alpha-cristobalite SiO₂ (101) surface carrying 4.9 × 10¹⁴ single silanols/cm², band of the O-H stretch of OH bonded to Hf (the lower in wavenumber of 2 such; one mode per cell) at the reacting site after the step Hf-O-H* + Ti(OMe)4 → Hf-O-Ti(OMe)3* + MeOH (earlier: HfCl4 binds at O-H and loses Cl as HCl, then H2O replaces the grafted group's Cl with OH, releasing HCl (three times)), lateral cell size 1.6 nm²
functional: DFT-PBEsol
remark: not checked against measurements; the product may have lower forms; rough, from few k-points
infrared intensity (per cell, summed over both in-plane directions): 63 km/mol